Computed values

NaCuS2 (space group Cmcm) | r2SCAN | density: 2.67 g/cm3 | cohesive energy: 3.30 eV/atom
Ca2AgBi (space group Fm-3m) | r2SCAN+rVV10 | density: 6.03 g/cm3 | E_compound − E_competing phases: 94 meV atom⁻¹ | cohesive energy: 3.21 eV/atom | electronic DOS g(E_F): 0.05 per eV per atom
Mo3N4Ti (space group P-6m2) | r2SCAN | density: 8.20 g/cm3 | cohesive energy: 5.94 eV/atom | electronic DOS g(E_F): 0.33 per eV per atom
Bi2CoMnO6 (space group P21/c) | r2SCAN+U | energy of the next band above the CBM at the same k-point, relative to the CBM: 1.37 eV | smallest separation ΔE_min to the next band for near-edge hole states: 0.00 eV | minimum eigenvalue of the hole effective-mass tensor: 1.07 m_0 | hole effective mass in the heaviest direction: 1.74 m_0 | abs(E_v↑ − E_v↓): 0.01 eV | energy separation to the next band at the valence band maximum: 0.14 eV